{"compound": "TiIrCuAl₅", "space_group": "No. 156", "method": "PET-OMat-S (machine-learned potential)", "bulk modulus B0 [GPa]": 120}
{"compound": "Al₃In₃Se₂S₄", "space_group": "No. 1", "method": "PET-OMAD-S (machine-learned potential)", "bulk modulus B0 [GPa]": 35}